| compound | case | method | remark | result |
|---|---|---|---|---|
| (1̄11)-oriented monoclinic HfO₂ after surface hydroxylation (2.3 × 10¹⁴ terminal and 2.3 × 10¹⁴ bridging OH groups/cm²) | O atom (bonded to 2 H, and to Hf of the surface; donating an H bond to O) of intact adsorbed H2O, surface concentration Γ = 0.76 nm⁻² | PBEsol ΔSCF on r2SCAN+rVV10 geometries | its lab check passed, but had no case like this | O 1s XPS binding energy referred to the vacuum level of the surface before adsorption and calibrated to a single measured peak 538.35 eV; EB(O 1s) − EB(substrate O 1s) 3.00 eV |
| hydrogen interstitial defect in a-In-Zn-O, In/Zn = 1/1 | N = 162 atoms, sample 3 | HISS | a learned potential made the glass; not checked against measurements | thermodynamic transition level (+1/-1) below EC (most favorable site per charge state, only hydride configurations at q = -1) -1.06 eV; (+1/-1) charge transition level below the conduction band minimum, between the most stable site of each charge state -0.91 eV |
| uncovered (110) face of tungsten | C atom (in C3H9Si; bonded to 3 H and Si) of reacted SiHMe3 (split into C3H9Si (on W) and H (on W)), surface concentration Γ = 0.88 nm⁻² | r2SCAN ΔSCF on r2SCAN+rVV10 geometries | not checked against measurements; other products may be lower | core-level C 1s binding-energy shift (relative to C bonded to 3 H and Si in gaseous SiHMe3, after adding the adsorbate-free surface's work function) -1.24 eV; initial-state part of the C 1s shift (relative to C bonded to 3 H and Si in gaseous SiHMe3, after adding the adsorbate-free surface's work function) 1.07 eV; final-state (screening) part of the C 1s shift (relative to C bonded to 3 H and Si in gaseous SiHMe3, after adding the adsorbate-free surface's work function) -2.31 eV |
| [Pt(C₃H₄N₂)(OH)(H₂O)₂]⁺(aq) | square planar, singlet, ligand bound by 1 ring N, protonated at ring N; ligand, in any protonation state: imidazole | B3LYP-D4/C-PCM with no outer waters | - | distance from the most positive H to its bonded O atom 0.974 Å; zero-point energy correction 362.2 kJ/mol; Pt coordination number 4 |
| amorphous Si₃N₄ surface with 4.3 NH₂ nm⁻² and 4.3 NH nm⁻² | reaction N-H* + Ru(EtCp)2 → N-Ru(EtCp)* + EtCpH (Ru(EtCp)2 = bis(ethylcyclopentadienyl)ruthenium) at a full inhibitor layer of pivalic acid (bound by tBuCOOH + NH2* → C5H9O2* + NH3; 3.4 per nm²), 10 Pa gas pressure, 1.16 nm² cell | transition-state theory on ωB97M-V//r2SCAN+rVV10 | not checked against measurements; a structure isn't fully relaxed; from a constrained structure, not a true saddle; its edge-sharing tetrahedra may be unusually reactive; one patch of a glass that a learned potential made; the final products' energy is unknown; the slab has a lower form; with estimated vibrations | lg(r_net / s⁻¹) per site, competing pathways excluded, T = 150 °C -111.6; lg(r_net / s⁻¹) per site, competing pathways excluded, T = 250 °C -90.6; lg(r_net / s⁻¹) per site, competing pathways excluded, T = 350 °C -76.2 |
| amorphous multicomponent oxide with In, Ga and Zn cations in a mole ratio of 1:1:2 | In atom (bonded to 5 O; 3.78 Å from the defect) at an O vacancy (charge +2; the missing O was bonded to 1 In, 1 Ga and 2 Zn; nearest metals Zn at 2.4 Å, In at 2.5 Å, Zn at 2.7 Å, Zn at 2.9 Å and Ga at 3.0 Å) | DFT-r2SCAN | not checked against measurements; a learned potential made the glass; includes a lasting rearrangement of the glass; without the cell's charged background, about 0.2 eV higher per unit of positive charge; with the core hole its sign may differ | initial-state In 1s binding energy relative to the average for indium in the defect-free film 0.57 eV; ΔEB(In 1s, initial state) with respect to the same site in the defect-free cell 0.41 eV |
| freestanding (1̄11)-oriented monoclinic ZrO₂ (P21/c) thin film with a thickness of 8 cation layers | 4 H₂O adsorbed on each surface per 44 Å² cell | r2SCAN on r2SCAN+rVV10 geometries | not checked against measurements; some molecules are loosely bound and turn easily; sensitive to the arrangement of H | size of the vacuum-level shift from one face to the other 0.06 eV |
| an O vacancy in amorphous In-Ga oxide (In:Ga = 1:5) | 180-atom sample no. 1 | HISS + transition-state theory with r2SCAN prefactors | a learned potential made the glass; not checked against measurements | defect diffusivity at 100 °C in charge state +2, as log10(D in cm²/s) -25.1; defect diffusivity at 200 °C in charge state +2, as log10(D in cm²/s) -20.1; defect diffusivity at 300 °C in charge state +2, as log10(D in cm²/s) -16.8; defect diffusivity at 400 °C in charge state +2, as log10(D in cm²/s) -14.5 |
| SiH4 adsorbed on hydroxylated α-Al2O3(1-102), with 4.1 terminal OH and 4.1 bridging OH per nm² | coverage 0.82 per nm², intact | HSE06-D3//r2SCAN+rVV10 | not checked against measurements | energy of adsorption, negative when adsorption is favorable -0.60 eV |
| an isolated pair of neutral Br and Zr atoms | lowest electronic state found, positive if the Zr end is positive | scalar-relativistic r2SCAN | - | electric dipole moment μ(r = 0.7 Å) -1.50 D; electric dipole moment μ(r = 0.8 Å) -1.70 D; electric dipole moment μ(r = 0.9 Å) -1.66 D; electric dipole moment μ(r = 1 Å) -1.17 D; electric dipole moment μ(r = 1.1 Å) -0.40 D; electric dipole moment μ(r = 1.2 Å) -1.77 D |
| breaking of the B–F bond of [B(OH)₂F-F]⁻(aq) by a water molecule with the aid of HF | 1 M etchant, +3 explicit H2O, dissociative route | B3LYP-D4/C-PCM | this method missed its lab check | G(top) − G(bottom) at 25 °C for the two points that set the ωB97M-V barrier 51.8 kJ/mol |
| clean (110) facet of Mo | MoCl5 adsorbed, 10 Pa gas pressure, 1.12 nm² cell | transition-state theory on rev-vdW-DF2//r2SCAN+rVV10 | this method missed its lab check on desorption; a lower, reacted state exists; its electronic state is in doubt | log10 θ_mol,eq (fractional, non-reactive) at 250 °C 0.0 |
| loss of one H atom from adsorbed CH₃N(C)CH₂CNCH₃ to the Co(0001) surface, leaving CH₃N(C)CH₂CNCH₂* and H* | - | optB88-vdW//rev-vdW-DF2 | the same calculation in rev-vdW-DF2 missed its lab check | activation barrier relative to the adsorbed reactant 1.12 eV |
| the aqueous half-reaction [Cu(HS)(H2O)4]⁺ + e⁻ ⇌ [Cu(HS)(H2O)] + 3 H2O | ligand, in any protonation state: sulfide | ωB97M-V/SMD//B3LYP-D4 with 12 explicit outer waters | the method's mean absolute error on like measurements is 0.19 V | E°_red (vs. SHE) 0.39 V |
| stepped Ru(101̄5) with one Ru atom at a depth of 2.3 Å replaced by I | - | rev-vdW-DF2 | this method missed its lab check on pure metals; metastable, as a structure with a displaced host atom lies over 1 eV lower | I-for-Ru substitutional energy with μ(I) = E(HI, gas) − ½E(H₂, gas) and μ(Ru) = E(solid Ru) per atom 3.28 eV; segregation energy ΔE_seg referenced to a like site 3.9 Å beneath the surface (negative values favour this site) -0.21 eV |
| Cl-covered Si(001)-2×1 | reaction GeCl2(g) + Cl* → GeCl3* (insertion in a surface bond) at a surface Ge atom next to Si, 2.36 nm² cell | HSE06-D3(BJ)//r2SCAN+rVV10 with a CCSD(T) cluster correction | not checked against measurements | pre-reaction adsorption energy (negative = energetically favorable) -0.40 eV; energy change on forming the product from the separated reactants -0.77 eV |